{"compound": "WTe2", "system": "freestanding sheet", "method": "DFT (PBEsol)", "lattice parameter a [Å]": 3.438, "b-axis length [Å]": 6.246, "average nearest-neighbor distance [Å]": 2.733, "thickness d from the bottommost to the topmost atom [Å]": 4.167}
{"compound": "In3GaSe4", "space_group": "P3m1", "method": "PBE+D3(BJ)", "lattice parameter a [Å]": 3.962, "cell length c [Å]": 16.60, "density [g cm⁻³]": 5.373, "average nearest-neighbor distance [Å]": 2.616}